DFT results

When a freestanding [111]-oriented nanowire, 0.65 nm in diameter, of tantalum mononitride (TaN) [Fm-3m, No. 225] (24 atoms per unit cell, composition Ta12N12, T = 300 K, transport along the wire axis) is calculated with RPBE on rescaled r²SCAN geometries (remark: not checked against measurements; partly reconstructed from the ideal cut; functionals differ widely on its moments), the ballistic conductance at E − EF = -0.2 eV is 0.889 G₀, the ballistic conductance at E − EF = -0.1 eV is 0.339 G₀, the ballistic conductance at E − EF = +0.1 eV is 0.309 G₀ and the ballistic conductance at E − EF = +0.2 eV is 1.02 G₀.